DFT results

Crystal	Space group	Case	Theory	Remark	Result
Pt2Al3	No. 164	freestanding 3.11 nm thick membrane with (0001) surface orientation, made, 30 atomic layers, both faces Al-terminated and cut 0.97 Å above the next Pt layer	PBEsol + non-self-consistent spin-orbit coupling on rescaled r2SCAN geometries	-	density of states at the Fermi level 0.202 states/(eV atom)
ZrSi2	Cmcm	free-standing 0.48 nm thick (110) film, 8 atomic layers, both faces Si-terminated and cut 0.37 Å above the next Si layer	PBEsol on rescaled r2SCAN geometries	partly reconstructed from the ideal cut	density of states at the Fermi level 0.322 states/(eV atom)
Ir65Ti35 (amorphous)	-	melt-quenched	r2SCAN on PBEsol geometries	a learned potential made the glass	density of states at the Fermi level 0.65 states/(eV atom)
ditungsten nitride	No. 141	freestanding nanowire (growth direction [110], diameter 0.48 nm), 9 atoms per repeat, as W6N3	DFT-r2SCAN	partly reconstructed from the ideal cut; magnetic here, unlike the bulk, perhaps spuriously; functionals differ widely on its moments; another spin state competes	density of states at the Fermi level 0.301 states/(eV atom)
Ti60Al15C25 (amorphous)	-	melt-quenched	r2SCAN on PBEsol geometries	some light atoms bonded to each other; a learned potential made the glass	density of states at the Fermi level 0.74 states/(eV atom)
niobium disilicide	No. 180	freestanding nanowire (growth direction [2-1-10], diameter 0.59 nm), 9 atoms per repeat, as Nb3Si6	PBEsol + non-self-consistent spin-orbit coupling on rescaled r2SCAN geometries	partly reconstructed from the ideal cut; functionals differ widely on its moments	density of states at the Fermi level 0.850 states/(eV atom)
copper	No. 225	freestanding 1.14 nm thick membrane with (110) surface orientation, made, 9 atomic layers, with 5.5 O atoms/nm² adsorbed in an ordered layer on the top face	PBEsol on rescaled r2SCAN geometries	-	density of states at the Fermi level (per atom of the conductor) 0.306 states/(eV atom)
zirconium trialuminide	No. 139	freestanding nanowire (growth direction [110], diameter 0.96 nm), D023 structure, 24 atoms per repeat, as Al18Zr6	DFT-r2SCAN	magnetic here, unlike the bulk, perhaps spuriously; functionals differ widely on its moments; another spin state competes	density of states at the Fermi level 0.479 states/(eV atom)
nickel	No. 225	freestanding nanowire (growth direction [110], diameter 0.61 nm), 7 atoms per repeat	RPBE on rescaled PBEsol geometries	-	density of states at the Fermi level 2.18 states/(eV atom)
MoSi2	I4/mmm	free-standing 0.59 nm thick (101) film, 6 atomic layers, both faces Si-terminated and cut 0.99 Å above the next Mo layer, with 7.4 N atoms/nm² adsorbed in an ordered layer on the top face	PBEsol on rescaled r2SCAN geometries	partly reconstructed from the ideal cut; functionals differ widely on its moments	density of states at the Fermi level (per atom of the conductor) 0.597 states/(eV atom)
ditantalum nitride	No. 164	freestanding nanowire (growth direction [2-1-10], diameter 0.47 nm), 4 atoms per repeat, as Ta2N2	DFT-r2SCAN	magnetic here, unlike the bulk, perhaps spuriously	density of states at the Fermi level (broadened, with the Fermi level inside its gap) 0.0370 states/(eV atom)
copper dialuminide	No. 140	freestanding 3.11 nm thick membrane with (110) surface orientation, made, 29 atomic layers, both faces Al-terminated and cut 1.35 Å above the next Al layer, with 4.9 N atoms/nm² adsorbed in an ordered layer on the top face	RPBE on rescaled r2SCAN geometries	-	density of states at the Fermi level (per atom of the conductor) 0.382 states/(eV atom)
cobalt	No. 225	freestanding nanowire (growth direction [111], diameter 0.47 nm), 10 atoms per repeat	DFT-PBEsol	partly reconstructed from the ideal cut; a lower magnetic state may have been missed	density of states at the Fermi level 0.873 states/(eV atom)
RuSi	Pm-3m	free-standing 0.96 nm diameter [110] nanowire, 24 atoms per repeat, as Ru12Si12	DFT-r2SCAN	-	density of states at the Fermi level 0.326 states/(eV atom)
Ru36W24C40 (amorphous)	-	melt-quenched	r2SCAN on PBEsol geometries	some light atoms bonded to each other; not fully relaxed; a learned potential made the glass	density of states at the Fermi level 0.47 states/(eV atom)
CoSi2	Fm-3m	randomly placed Zn atoms on Co sites, 5.8 per 100 lattice sites, or 17% of the Co sites	r2SCAN on PBEsol geometries	-	density of states at the Fermi level 0.18 states/(eV atom)
Al3Hf	I4/mmm	free-standing 0.44 nm diameter [001] nanowire, D022 structure, 8 atoms per repeat, as Al6Hf2	DFT-r2SCAN	partly reconstructed from the ideal cut; magnetic here, unlike the bulk, perhaps spuriously	density of states at the Fermi level 0.295 states/(eV atom)
Pt2Si	I4/mmm	free-standing 3.08 nm thick (001) film, 21 atomic layers, both faces Si-terminated	RPBE on rescaled r2SCAN geometries	-	density of states at the Fermi level 0.253 states/(eV atom)
Al3Ti	I4/mmm	antisite disorder, D022 structure, long-range order parameter 0.75, where 1 is ordered and 0 random, begun with parallel moments	DFT-PBEsol	relaxed without spin	density of states at the Fermi level 0.50 states/(eV atom); energy above the perfect crystal 0.104 eV/atom
NiAl	Pm-3m	randomly placed Hf atoms on Al sites, 2.8 per 100 lattice sites, or 6% of the Al sites	r2SCAN on PBEsol geometries	-	density of states at the Fermi level 0.37 states/(eV atom)
ruthenium	No. 194	cobalt atoms randomly occupying ruthenium lattice sites, 3.1 per 100 lattice sites, begun with parallel moments	LDA on PBEsol geometries	-	density of states at the Fermi level 0.92 states/(eV atom)
Al2Sc	No. 227	freestanding 1.07 nm thick membrane with (100) surface orientation, made, 11 atomic layers, both faces Al-terminated	DFT-r2SCAN	-	density of states at the Fermi level 0.671 states/(eV atom)
tungsten disilicide	No. 139	freestanding 1.14 nm thick membrane with (110) surface orientation, made, 5 atomic layers, with 5.6 H atoms/nm² adsorbed in an ordered layer on the top face	PBEsol on rescaled r2SCAN geometries	-	density of states at the Fermi level (per atom of the conductor) 0.421 states/(eV atom)
PtAl2	Fm-3m	free-standing 1.46 nm thick (110) film, 7 atomic layers	PBEsol on rescaled r2SCAN geometries	-	density of states at the Fermi level 0.424 states/(eV atom)